Crystal, Symmetry, Theory, rms displacement of O along the a axis at 298 K [angstrom], "RMS atomic displacement (O, b axis, 298 K) [angstrom]", rms displacement of O along c at 298 K [angstrom]
orthorhombic Dy3 O7 Re1, C2221, DFT (r2SCAN), 0.101, 0.083, 0.077